Calculated properties

PBE0-D3(BJ)/SMD//B3LYP-D4 gives the aqueous cleavage of the Al-N bond of Al(OH)2(H2O)-NH2 (a cluster model of AlN) by H3PO4 (3 further explicit waters, etchant at 1 mol/L, a path on which the metal first binds the new group) (remark: this method missed its lab check; the metal has fewer neighbors than in many solids, so may react far more easily than its film; the metal may hold too few waters; ωB97M-V's barriers on metals are below measured ones) a Δ‡G at 25 °C (greatest increase from the reactants or any preceding local minimum) of 34.6 kJ mol⁻¹ and a base-10 logarithm of the per-bond Eyring rate in s⁻¹ at 25 °C and an etchant concentration of 1 mol L⁻¹ of 6.7. r²SCAN gives vacancy-mediated migration of Au in rhodium aluminide (#221) (substituting for Al, as a complex with a vacant Al site) a net atomic charge of Au from Bader analysis, lowest-energy state of -0.56 e, a local magnetic moment on Au in the most stable configuration of 0 μB, a ground-state relaxation volume of -0.3 Å^3, a nearest gold-rhodium separation in the lowest-energy state of 2.67 angstrom and a nearest gold-aluminum separation in the lowest-energy state of 2.93 angstrom. PBE0-D3(BJ)/SMD//B3LYP-D4 gives the solution-phase Si-Si bond oxidation of SiH2(SiH3)-SiH3 (Si cluster model, oxidizer: H2O2, solvent: water) (+2 explicit H₂O, c(etchant) = 1 mol/L, stepwise oxidation, alternative to the most favorable path found) (remark: this method missed its lab check; a structure keeps a stray imaginary mode) a Δ‡G at 25 °C (greatest increase from the reactants or any preceding local minimum) of 122.2 kJ mol⁻¹. LC-ωPBE-D3(BJ)/SMD//B3LYP-D4 predicts that the wet-etch step in which aqueous F⁻ breaks the Si-Ge bond of the SiGe cluster model SiH2(OH)-GeH3 (extra explicit waters: 3, etchant: 1 M, mechanism: associative) (remark: this method missed its lab check; no saddle was found, so a constrained structure stands in for it) has a G(TS1) − G(separated reactants) for Si–F formation at 25 °C of 41.6 kJ mol⁻¹. HSE06 gives Co_Ti in rutile titanium dioxide (charge -1, spin 2, about D2h symmetry, nucleus: Co with 6 O at 1.97 to 2.01 Å, part of the defect and with the most spin) (remark: the ground state is unsure) a spin density integrated over the atom's Voronoi cell of 3.217 electrons, a site-projected net spin of p character (PAW sphere) of 0.005 electrons and a d contribution to the site's PAW-sphere spin magnetisation of 3.185 electrons. HSE06 predicts that B_Si–B_Si in disilicon dinitride oxide (#36) (lowest formation energy configuration for each q) (remark: the supercell may bias an open shell's anisotropy; not checked against measurements) has a lowest eigenvalue of the elastic dipole tensor in charge state -1, with the Fermi level at the VBM (positive for lattice expansion) of -17.5 eV, a middle eigenvalue of the elastic dipole tensor, charge state -1, EF at the valence band maximum (positive for lattice expansion) of -14.5 eV and a most positive principal value of the elastic dipole tensor for charge state -1, Fermi level pinned at the VBM (positive for an expansive defect) of -13.2 eV. PBE0-D3(BJ)/SMD//B3LYP-D4 gives the Si-O bond-breaking reaction in wet etching of As-doped oxide (modeled as a Si(OH)3-OAs(OH)2 cluster) by aqueous H2F3⁻ (extra explicit waters: 3, etchant: 1 M, mechanism: associative) (remark: this method missed its lab check) a ΔG(separated reactants → reactant complex) at 25 °C of -2.3 kJ mol⁻¹, a free energy of TS1 (Si–F formation with H transfer) relative to the isolated reactants at 25 °C of 51.9 kJ mol⁻¹, a Gibbs free energy of the first intermediate (adduct) relative to the separated reactants at 25 °C of 31.3 kJ mol⁻¹, a Gibbs free energy of the second transition state (H transfer) relative to the separated reactants at 25 °C of 35.7 kJ mol⁻¹, a G_rel of intermediate 2 (adduct, 25 °C, reference: reactants at infinite separation) of 25.6 kJ mol⁻¹ and a free energy of the product complex with respect to the isolated reactants at 25 °C of -7.7 kJ mol⁻¹. DD-RSH-CAM gives Pb_In in ordered In0.5Al0.5P (#115) (remark: this method missed its lab check) a highest stable defect charge state of 1 e and a minimum stable charge state of -1 e. r²SCAN gives Fe_i in ordered AlSb0.125As0.875 (#216) (ordered alloy) a nearest-neighbour Fe–As distance, charge state +2 of 2.47 angstrom, a nearest-neighbour Fe–Al distance, charge state +1 of 2.58 angstrom and a nearest-neighbour Fe–Al distance, charge state 0 of 2.51 angstrom. binary-encounter-Bethe (BEB) theory on Hartree-Fock orbitals with an ωB97M-V threshold gives gaseous Al(EtCp) (name: (ethylcyclopentadienyl)aluminium) (remark: this method missed its lab check) a total electron-impact ionization cross section at the peak of 19.2 Å². RPBE//rev-vdW-DF2 gives SiH3N(CH3)2 adsorbed on Ni/Si-terminated NiSi(111) precovered with 1.9 dmap per nm² (1.54 nm² cell, dmap: 1-dimethylamino-2-propoxide) (remark: the same calculation in rev-vdW-DF2 missed its lab check on clean surfaces; an adsorbed state may be short-lived; it may split as it lands; the layer has a lower arrangement that the search missed; the clean surface's cell may differ in width; it binds differently on the clean surface) an adsorption energy difference from the bare surface (positive if weaker) of -0.06 eV. r²SCAN predicts that hcp-Ru STGB (11-22)[1-100] with S solute (one solute per 0.95 nm² of boundary area) (remark: only its sign was checked against measurements; the host has moments that may be an artifact) has an effect of solute on work of separation, per solute atom, Rice-Wang (positive = cohesion-enhancing, negative = embrittling), ground-state solute site on either fracture surface of -4.07 eV and a change in ideal work of separation per area, solute in its most stable free-surface site on either side of -0.69 J/m². r²SCAN with semicore states gives an O atom (bonded to 2 Ga and 2 Zn at 1.84 to 2.20 Å) in amorphous Ga-Zn-O with Ga:Zn = 1:1 (non-defective cell, melt-quench realization 7) (remark: such values missed their lab check; a learned potential made the glass; the sign means little, as η is near 1) a ¹⁷O quadrupole coupling constant (C_Q) of 2.85 MHz. HSE06 gives Te on Se's site in cristobalite-like GeSe2 (I-42d) (remark: a charge may not be stable) a minimum stable charge state of -2 e. PBEsol gives the band of the rock of CH3 bonded to Si (mixed with the antisymmetric Si-C stretch of CH3 bonded to Si; the 3rd highest in wavenumber of 3 such; 2 modes per cell) at the reacting site after the step O-H* + SiMe3(NMe2) → O-SiMe3* + HNMe2 on hydroxylated α-Al2O3(1-102) (4.1 terminal OH/nm², 4.1 bridging OH/nm²) (simulation cell of 1.2 nm²) (remark: not checked against measurements; the product may have lower forms) an out-of-plane IR intensity per cell of 0.1 km/mol. a collision-limit estimate on CCSD(T)//PBE0-D3(BJ) predicts that the gas-phase reaction [Al(SiH3)3]2 → 2 Al(SiH3)3 (remark: not checked against measurements) has an upper-limit estimate of log10(k∞ / s⁻¹) at T = 200 °C of 8.6, an upper-limit estimate of log10(k∞ / s⁻¹) at T = 300 °C of 10.5 and an upper-limit estimate of log10(k∞ / s⁻¹) at T = 400 °C of 11.8. r²SCAN + one-dimensional multiphonon theory with HSE06 coupling predicts that Fe on Ga's site next to Ge on Ga's site in wurtzite GaN (P63mc) (net spin 5 μB at charge +1 and 4 μB at charge 0) (remark: other routes probably dominate; such values missed their lab check badly, and real capture can be far faster) has a direct multiphonon electron capture cross-section at 300 K, charge state +1 of 9.1e-16 cm² and a σp(T = 300 K) for direct multiphonon capture of a hole at a defect of charge 0 of 2.7e-24 cm². r²SCAN+rVV10//rev-vdW-DF2 gives WCl5(g) + 5/6 (CH3)3CNH2(g) = W(s) + 5/6 CH3CCH(g) + 5/6 HCN(g) + 5 HCl(g) (remark: this method missed its lab check, putting depositions too far uphill) an electronic contribution to the reaction energy of 5.73 eV, a thermodynamic driving force as ΔG of reaction at 200 °C, each gas at 1 bar of 1.82 eV, a thermodynamic driving force as ΔG of reaction at 300 °C, each gas at 1 bar of 1.14 eV and a thermodynamic driving force as ΔG of reaction at 400 °C, each gas at 1 bar of 0.46 eV. DLPNO-CCSD(T)/CBS//B3LYP-D4 plus ωB97M-V/SMD solvation gives H3O⁺-mediated acidic hydrolysis of the Si-H bond of Si(SiH3)(OH)2-H in water (model of silicon) (3 additional explicit water molecules, 1 M etchant, direct pathway without adduct formation) (remark: this method missed its lab check; probably too high, as the hydronium must stay beside the bond) a ΔG(separated reactants → reactant complex) at 25 °C of 32.7 kJ mol⁻¹, a transition-state Gibbs energy with respect to the separated reactants at 25 °C (Si-O bond forming, Si-H bond breaking, 2 hydrogen transfers) of 122.0 kJ mol⁻¹ and a free energy of the product complex with respect to the isolated reactants at 25 °C of -43.7 kJ mol⁻¹. r²SCAN gives an O atom (bonded to 1 Ga and 3 Zn; 3.03 Å from the defect) at interstitial H (charge +1; as a hydroxyl; nearest metals Ga at 2.4 Å, Zn at 2.4 Å, Zn at 2.5 Å, Zn at 2.9 Å and Zn at 3.0 Å) in amorphous Ga-Zn-O with Ga:Zn = 1:2 (remark: not checked against measurements; a learned potential made the glass; includes a lasting rearrangement of the glass; without the cell's charged background, about 0.2 eV higher per unit of positive charge; with the core hole its sign may differ) an initial-state contribution to the O 1s binding energy shift from the average over O atoms in the defect-free film of 0.39 eV and an O 1s binding energy shift in the initial-state approximation, relative to the same atom without the defect of 0.04 eV. CCSD(T)//ωB97X-D3(BJ) gives the gas-phase reaction between CuI and SiCl2 yielding the insertion product Cu(SiCl2I) (remark: the same calculation in ωB97M-V missed its lab check on activation energies; its basis overbinds saddles with such heavy atoms, so the barrier is probably too low) a relative enthalpy ΔH of the singlet TS in step 2 of 2 at 298 K (separated reactants as zero) of -103.0 kJ mol⁻¹. HISS gives interstitial H in amorphous In-Sc oxide (In:Sc = 5:1) (12 sampled sites that can trap electrons, Fermi level at the conduction band minimum) (remark: a learned potential made the glass; not checked against measurements) a percentage of sites whose stable charge state is +1 of 100 %. G0W0@ωB97X-D3(BJ)//ωB97X-D3(BJ) predicts that gaseous COF2 (name: carbonyl fluoride) (remark: not checked against measurements) has an EB of occupied level 7 (numbered from the HOMO, degenerate levels grouped) of 20.1 eV, an EB of occupied level 8 (numbered from the HOMO, degenerate levels grouped) of 21.5 eV, an EB of occupied level 9 (numbered from the HOMO, degenerate levels grouped) of 23.6 eV, an EB of occupied level 10 (numbered from the HOMO, degenerate levels grouped) of 34.8 eV and an EB of occupied level 11 (numbered from the HOMO, degenerate levels grouped) of 39.7 eV. r²SCAN gives B_N–H_i in h-boron nitride (experimental lattice constants, q = -1) (remark: such values missed their lab check) a N 1s core-electron binding energy shift ΔCEBE referenced to defect-free bulk (initial-state model, mean of 2 atoms at a distance of 2.4 Å from the defect centre) of -1.23 eV, an initial-state N 1s core-level binding energy shift relative to the pristine crystal, averaged over 2 atoms at 2.8 Å from the defect center (lower value of 2 inequivalent site types at that distance) of -1.30 eV, an initial-state N 1s core-level binding energy shift relative to the pristine crystal for an atom 2.8 Å from the defect center (higher value of 2 inequivalent site types at that distance) of -0.67 eV and a N 1s core-electron binding energy shift ΔCEBE referenced to defect-free bulk (initial-state model, mean of 2 atoms at a distance of 3.1 Å from the defect centre) of -1.26 eV. r²SCAN gives the 12 O atoms (those within 4 Å of the defect) at an O vacancy (charge 0; the missing O was bonded to 4 In; nearest metals In at 1.6 Å, In at 1.9 Å, In at 2.0 Å, In at 2.7 Å and In at 3.6 Å) in amorphous indium gallium zinc oxide with an atomic ratio of In:Ga:Zn = 4:1:1 (remark: not checked against measurements; a learned potential made the glass) a mean initial-state ΔEB(O 1s) relative to the same atoms with no defect of 0.09 eV. rev-vdW-DF2 predicts that SiH2Cl2 adsorbed on Si-terminated TaSi2(10-12) precovered with 17.7 Ta per nm² (1.53 nm² cell) (remark: the surface itself rearranges; an adsorbed state may be short-lived; it may split as it lands; the layer has a lower arrangement that the search missed) has a shortest Cl–Ta bond length between adsorbate and surface of 2.55 angstrom, a shortest Si–Ta bond length between adsorbate and surface of 2.49 angstrom, a shortest H–Ta bond length between adsorbate and surface of 1.95 angstrom, a longest Cl-Si bond length in the adsorbate of 2.32 angstrom and a longest Si-H bond length in the adsorbate of 1.66 angstrom. r²SCAN+rVV10 predicts that an α-In2Se3-type monolayer of Al2Se2Te (Se-Al-Te-Al-Se from the bottom) (uniform polarization reversal at fixed lattice, starting with the fourfold metal below and sixfold above, s is the path length over all atoms) (remark: not checked against measurements) has an electrostatic potential discontinuity Δφ(s = 0.3 Å), upper vacuum minus lower of -1.70 V, an electrostatic potential discontinuity Δφ(s = 0.61 Å), upper vacuum minus lower of -1.62 V, an electrostatic potential discontinuity Δφ(s = 0.93 Å), upper vacuum minus lower of -1.46 V, an electrostatic potential discontinuity Δφ(s = 1.25 Å), upper vacuum minus lower of -1.27 V, an electrostatic potential discontinuity Δφ(s = 1.51 Å), upper vacuum minus lower of -1.06 V and an electrostatic potential discontinuity Δφ(s = 1.91 Å), upper vacuum minus lower of -0.64 V. HSE06 gives oxygen vacancy near the GeO2/Ge(111) interface (distance to interface 1 = 0.6 Å, in a-GeO2, Ge coordination number 2) (remark: one site in one model; this method missed its lab check) an isotropic 73Ge hyperfine parameter at the most spin-polarized atom in charge state +1 of -157.2 MHz. rev-vdW-DF2//r²SCAN+rVV10 gives initially bare, fully dehydroxylated (siloxane-bridged) α-quartz SiO2(0001) after loss of 4.9 O/nm² and uptake of 2 Cl per O lost (cell area 1.44 nm²) (remark: a rebuilt layer, which a real surface needn't reach) a modification-induced vacuum level shift, measured against the potential deep inside the slab of 0.04 eV. r²SCAN+rVV10//rev-vdW-DF2 gives *SiH4 + *F → *SiH3 + *HF on tetragonal MoSi2(112), Si-terminated, with 9.7 F/nm² preadsorbed (A = 1.24 nm²) (remark: the same calculation in rev-vdW-DF2 missed its lab check on clean surfaces' barriers; the surface itself rearranges; the layer rearranges into a higher form than its reference, and a lower one may exist; may include a further rebuilding of the surface) an activation barrier from reactants adsorbed at infinite separation of 2.42 eV, a transition-state energy relative to the separately adsorbed products of 1.77 eV and an ETS(covered) − ETS(clean), both relative to the gas phase of 1.29 eV. ωB97M-V/SMD//B3LYP-D4 predicts that Ga–P bond oxidation in Ga(OH)2(H2O)-PH2 (GaP cluster model) by aqueous H2O2 (non-concerted oxidation, 1 mol dm⁻³ etchant, no further explicit water molecules) (remark: this method missed its lab check; probably too high, as this functional overestimates saddles with a long O-O bond; includes the metal's uptake of water; the metal may hold too few waters) has an electronic energy of the third transition state relative to the separated reactants (P-O forms, Ga-P breaks, O-O breaks and H transfer) of 59.9 kJ/mol. r²SCAN with a full core hole gives an O atom (of a hydroxyl; neighbours In at 2.20 Å (which has 5 O), Zn at 2.26 Å (5 O), In at 2.40 Å (6 O); H at 1.005 Å; 1.0 Å from the defect) at interstitial H (charge +1; as a hydroxyl; nearest metals In at 2.5 Å, In at 2.6 Å, Ga at 2.6 Å, Zn at 2.7 Å and In at 2.7 Å) in amorphous indium gallium zinc oxide with an atomic ratio of In:Ga:Zn = 2:1:3 (remark: such values missed their lab check; a learned potential made the glass) a chemical shift of the O K absorption edge onset vs. the same atom with the defect absent of 1.81 eV and a defect-induced shift of the same atom's O K-edge absorption centroid of 1.03 eV.